Calculated properties

Calculations on BaRb4Sb2 (R-3m) (element: Ba) with r2SCAN+rVV10 yield a lowest frequency by r2SCAN with dispersion forces among the optical phonons at the zone's centre and the waves that double the cell of -31 cm⁻¹.